{"compound": "inward diffusion of F at the Si-terminated Mo3Si(110) surface", "system": "the most weakly bound atom of an adsorbed layer of 10.3 F atoms/nm² (7 per cell), with the others left on the surface, from its most stable site on the surface to that up to 2.15 Å deep", "method": "BEEF-vdW + harmonic transition-state theory on rescaled rev-vdW-DF2 geometries and vibrations", "remark": "not checked against measurements; metastable, as a structure with another adatom moved lies lower; the saddle leads to a state with another adatom moved", "log10 of the rate coefficient in 1/s at 200 °C": -42.3, "log10 of the rate coefficient in 1/s at 300 °C": -32.7, "log10 of the rate coefficient in 1/s at 400 °C": -26.0}
{"compound": "slab model of the monoclinic Hf0.5Zr0.5O2 (111) surface (P21/c, free-standing, 5 cation layers)", "system": "alternating Hf/Zr layers, 4 substitution(s) of 2 F for one O per 49 Å² cell on each side", "method": "r²SCAN+rVV10", "remark": "not checked against measurements; the k-mesh can miss a band edge", "mean electron affinity χ of the two faces, referenced to the bulk conduction band minimum [eV]": 5.58}